At the DFT (PBEsol) level, Mn substituting for Cu at the (211) twin boundary in θ-CuAl2 (1.36 solute atoms per nm²) (remark: not checked against measurements; may include another fault beside the boundary) shows a segregation energy from the same sort of site in bulk CuAl2 (negative if bound) (most stable site) of -0.21 eV.